Ru(0001) (clean surface), reaction Co(CO)3(NO) → Co(CO)3* + NO*, surface cell area 1.01 nm², p = 10 Pa
functional: transition-state theory on rev-vdW-DF2//r2SCAN+rVV10
remark: this method missed its lab check on sticking probabilities; the saddle may be that of another motion
log k (base 10, k in s⁻¹) for the surface reaction from the adsorbed state at 250 °C: 8.9

clean TiN (100) facet, reaction [C6H6N]* + Mo(CO)6 → [C6H6N]Mo(CO)5* + CO at a full inhibitor layer of aniline (bound by aniline → C6H6N* + ½ H2; 4.5 per nm²), surface cell area 1.78 nm², p = 10 Pa
functional: transition-state theory on rev-vdW-DF2//r2SCAN+rVV10
remark: not checked against measurements; from a constrained structure, not a true saddle; with estimated vibrations
log k (base 10, k in s⁻¹) for the surface reaction from the adsorbed state at 250 °C: -41.3

Rh(111) (clean surface), reaction MoO2Cl2 → MoO2Cl* + Cl* at a full inhibitor layer of aniline (bound by aniline → C6H6N* + ½ H2; 3.0 per nm²), surface cell area 0.99 nm², p = 10 Pa
functional: transition-state theory on optB88-vdW//r2SCAN+rVV10
remark: not checked against measurements; its electronic state is in doubt; r2SCAN+rVV10's magnetism here may be an artefact; with estimated vibrations
log k (base 10, k in s⁻¹) for the surface reaction from the adsorbed state at 400 °C: 6.9

Cu(111) (clean surface), reaction Ru(PhEt)(Et-chd) → Ru(PhEt)* + Et-chd* (Ru(PhEt)(Et-chd) = (1-ethyl-1,4-cyclohexadiene)(ethylbenzene)ruthenium) at a full inhibitor layer of acetylacetone (enol) (bound by Hacac → C5H7O2* + ½ H2; 2.7 per nm²), surface cell area 1.48 nm², p = 10 Pa
functional: transition-state theory on rev-vdW-DF2//r2SCAN+rVV10
remark: not checked against measurements; a spectator ligand has slipped on or left its metal; an unconfirmed saddle; the inhibitors move aside, over an unknown barrier; with estimated vibrations
log k (base 10, k in s⁻¹) for the surface reaction from the adsorbed state at 250 °C: -10.3

amorphous HfO2 with 6.7 OH/nm², reaction O-[C3H9Si]* + Hf(NO3)4 → O-Hf(NO3)3* + [C3H9Si]NO3 at a full inhibitor layer of (dimethylamino)trimethylsilane (bound by SiMe3(NMe2) + H* → SiC3H9* + C2H7N; 2.5 per nm²), surface cell area 1.19 nm², p = 10 Pa
functional: transition-state theory on optB88-vdW//r2SCAN+rVV10
remark: not checked against measurements; one patch of a glass that a learned potential made; with estimated vibrations
log k (base 10, k in s⁻¹) for the surface reaction from the adsorbed state at 250 °C: -7.5

W(110) (clean surface), reaction [C5H14NSi]* + Al(iBu)3 → iBu* + [C5H14NSi]Al(iBu)2* (Al(iBu)3 = triisobutylaluminium) at a full inhibitor layer of (dimethylamino)trimethylsilane (bound by SiMe3(NMe2) → SiC5H14N* + ½ H2; 2.0 per nm²), surface cell area 1.48 nm², p = 10 Pa
functional: transition-state theory on optB88-vdW//r2SCAN+rVV10
remark: not checked against measurements; with estimated vibrations
log k (base 10, k in s⁻¹) for the surface reaction from the adsorbed state at 250 °C: -14.2

methylated a-SiO2 (SiOCH model) with 2.8 Si-CH3 and 1.4 OH per nm², reaction O-[C3H9Si]* + NiCp2 → O-Ni(C5H5)* + [C3H9Si]C5H5 (NiCp2 = bis(cyclopentadienyl)nickel) at a full inhibitor layer of (dimethylamino)trimethylsilane (bound by SiMe3(NMe2) + H* → SiC3H9* + C2H7N; 0.7 per nm²), surface cell area 1.45 nm², p = 10 Pa
functional: transition-state theory on rev-vdW-DF2//r2SCAN+rVV10
remark: not checked against measurements; an unconfirmed saddle; its electronic state is in doubt; one patch of a glass that a learned potential made; the slab may have a lower form; with estimated vibrations
log k (base 10, k in s⁻¹) for the surface reaction from the adsorbed state at 250 °C: -13.8

Pt(111) (clean surface), reaction [C5H4N]* + MoCl5 → Cl* + [C5H4N]MoCl4* at a full inhibitor layer of pyridine (bound by pyridine → C5H4N* + ½ H2; 4.2 per nm²), surface cell area 1.67 nm², p = 10 Pa
functional: transition-state theory on rev-vdW-DF2//r2SCAN+rVV10
remark: not checked against measurements; each molecule is taken to wait as the bound ion; from a constrained structure, not a true saddle; the adsorbed precursor is ionized, so this holds only at about one per cell; with estimated vibrations
log k (base 10, k in s⁻¹) for the surface reaction from the adsorbed state at 400 °C: -0.7

β-Si3N4(0001) with 6.0 OH and 6.0 NH per nm², reaction N-H* + Ru(C6H6)(chd) → N-Ru(chd)(C6H6·H)* (Ru(C6H6)(chd) = (benzene)(1,3-cyclohexadiene)ruthenium), 1.50 nm² cell, gas at 10 Pa
functional: transition-state theory on HSE06-D3(BJ)//r2SCAN+rVV10
remark: r2SCAN+rVV10 missed its lab check on sticking probabilities; a lower path may exist; a structure isn't fully relaxed; other bonds change too; the saddle may be that of another motion; the slab has a lower form; with estimated vibrations
log k (base 10, k in s⁻¹) for the surface reaction from the adsorbed state at 250 °C: -17.6

Mo(110) with a (2×1) overlayer of 0.5 ML O in threefold hollow sites, reaction [C6H5N]H* + Hf(NMe2)4 → [C6H5N]Hf(NMe2)3* + HNMe2 (Hf(NMe2)4 = tetrakis(dimethylamido)hafnium) at a full inhibitor layer of aniline (bound by aniline → C6H6N* + ½ H2; 3.9 per nm²), less one molecule per cell,, surface cell area 1.82 nm², p = 10 Pa
functional: transition-state theory on optB88-vdW//r2SCAN+rVV10
remark: not checked against measurements; from a constrained structure, not a true saddle; with estimated vibrations
log k (base 10, k in s⁻¹) for the surface reaction from the adsorbed state at 250 °C: -9.9